Calculations on the removal of one surface atom as NH3(g) on reconstructed F/NH-containing amorphous Si₃N₄ with 3.4 nm⁻² of adsorbed HF (periodic surface cell, 1.16 nm² in area) with HSE06//r2SCAN+rVV10 (remark: not checked against measurements; a rebuilt layer, which a real surface needn't reach; an upper bound; one patch of a glass that a learned potential made) yield a removal energy at the easiest site found, with any ligands taken from the surface of 0.61 eV.
Calculations on the removal of one surface atom as H2O(g) on initially bare hexagonal La2O3(0001), after adsorbing 3.3 HCl per nm² (1.20 nm² cell) with HSE06//r2SCAN+rVV10 (remark: not checked against measurements; a rebuilt layer, which a real surface needn't reach; an upper bound) yield a removal energy at the easiest site found, with any ligands taken from the surface of 1.06 eV.
With HSE06//r2SCAN+rVV10, we obtain for the removal of one surface atom as In(g) on O-adsorbed InP(110) (θ = 2.0 O/nm², initially adsorbate-free surface) (periodic surface cell, 1.47 nm² in area) (remark: not checked against measurements; a rebuilt layer, which a real surface needn't reach; an upper bound) a removal energy at the easiest site found, with any ligands taken from the surface of 5.11 eV.
Calculations on the removal of one surface atom as GeH4(g) on initially adsorbate-free p(2×2) buckled-dimer Si₀.₅Ge₀.₅(100), bearing 6.5 adsorbed H atoms per nm² (periodic surface cell, 1.23 nm² in area) with rev-vdW-DF2//r2SCAN+rVV10 (remark: not checked against measurements; an upper bound; one random arrangement of the alloy) yield a removal energy at the easiest site found, with any ligands taken from the surface of 4.47 eV.
Calculations on the removal of one surface atom as CCl4(g) on diamond(111), with one H on each top C atom, after replacing 9.1 H per nm² by Cl (periodic surface cell, 0.88 nm² in area) with HSE06//r2SCAN+rVV10 (remark: not checked against measurements; an upper bound) yield a removal energy at the easiest site found, with any ligands taken from the surface of 6.05 eV.
Calculations on the removal of one surface atom as H2O(g) on HF-exposed hydroxylated m-ZrO₂(001) (starting surface 7.5 bridging OH/nm², HF uptake 7.5 per nm²) (periodic surface cell, 1.07 nm² in area) with r2SCAN+rVV10 (remark: not checked against measurements; a rebuilt layer, which a real surface needn't reach; an upper bound) yield a removal energy at the easiest site found, with any ligands taken from the surface of 1.10 eV.
Calculations on the removal of one surface atom as GeH3(g) on Ge(111), with one H on each top Ge atom, after adsorbing 2.4 HCl per nm² (1.25 nm² cell) with HSE06//r2SCAN+rVV10 (remark: not checked against measurements; a rebuilt layer, which a real surface needn't reach; an upper bound) yield a removal energy at the easiest site found, with any ligands taken from the surface of 3.11 eV.
Calculations on the removal of one surface atom as WO2F2(g) on HF-dosed m-WO₃(001), initially clean, at an uptake of 3.7 HF nm⁻² (periodic surface cell, 1.08 nm² in area) with RPBE//r2SCAN+rVV10 (remark: not checked against measurements; an upper bound) yield a removal energy at the easiest site found, with any ligands taken from the surface of 0.92 eV.
Calculations on the removal of one surface atom as SiF2(g) on Si(111) with each top Si singly capped by OH, 5.2 OH per nm² of which are replaced by F (periodic surface cell, 1.15 nm² in area) with rev-vdW-DF2//r2SCAN+rVV10 (remark: not checked against measurements; an upper bound) yield a removal energy at the easiest site found, with any ligands taken from the surface of 4.56 eV.
Calculations on the removal of one surface atom as NbH(g) on H-adsorbed NbN(100) (θ = 15.5 H/nm², initially adsorbate-free surface) (periodic surface cell, 0.78 nm² in area) with r2SCAN+rVV10 (remark: not checked against measurements; a rebuilt layer, which a real surface needn't reach; an upper bound) yield a removal energy at the easiest site found, with any ligands taken from the surface of 8.49 eV.
With rev-vdW-DF2//r2SCAN+rVV10, we obtain for the removal of one surface atom as WO2F2(g) on W(110) precovered with 0.5 ML O in threefold hollow sites (2×1), with 14.2 F/nm² then adsorbed (periodic surface cell, 1.13 nm² in area) (remark: not checked against measurements; a rebuilt layer, which a real surface needn't reach; an upper bound) a removal energy at the easiest site found, with any ligands taken from the surface of 1.83 eV.
With HSE06//r2SCAN+rVV10, we obtain for the removal of one surface atom as AlF3(g) on hydroxylated α-Al2O3(1-102), with 4.1 terminal OH and 4.1 bridging OH per nm², after adsorbing 3.3 HF per nm² (1.22 nm² cell) (remark: not checked against measurements; an upper bound; the starting surface has a lower form) a removal energy at the easiest site found, with any ligands taken from the surface of 5.82 eV.
Calculations on the removal of one surface atom as Rh(g) on Rh(111) surface carrying 4.0 adsorbed nitrogen atoms per nm², with no termination before adsorption (periodic surface cell, 0.75 nm² in area) with RPBE//r2SCAN+rVV10 (remark: not checked against measurements; an upper bound; its electronic state is in doubt; r2SCAN+rVV10's magnetism here may be an artefact) yield a removal energy at the easiest site found, with any ligands taken from the surface of 5.70 eV.
Calculations on the removal of one surface atom as CI4(g) on H-terminated 4H-SiC(000-1) (one H per top C) with 12.2 H per nm² replaced by I (periodic surface cell, 0.98 nm² in area) with r2SCAN+rVV10 (remark: not checked against measurements; a rebuilt layer, which a real surface needn't reach; an upper bound; on the hexagonally stacked one of this polytype's two terraces) yield a removal energy at the easiest site found, with any ligands taken from the surface of 6.62 eV.
Calculations on the removal of one surface atom as SiO(g) on 8.2 O atoms nm⁻² on initially bare CoSi₂(111) ending in a Si-Co-Si trilayer (periodic surface cell, 1.10 nm² in area) with RPBE//r2SCAN+rVV10 (remark: not checked against measurements; a rebuilt layer, which a real surface needn't reach; an upper bound) yield a removal energy at the easiest site found, with any ligands taken from the surface of 2.44 eV.
With RPBE//r2SCAN+rVV10, we obtain for the removal of one surface atom as SiO(g) on O/NiSi(010) (coverage 14.2 atoms nm⁻², clean starting surface, Pnma cell with b shortest) (periodic surface cell, 1.13 nm² in area) (remark: not checked against measurements; a rebuilt layer, which a real surface needn't reach; an upper bound; the starting surface has a lower form) a removal energy at the easiest site found, with any ligands taken from the surface of 3.82 eV.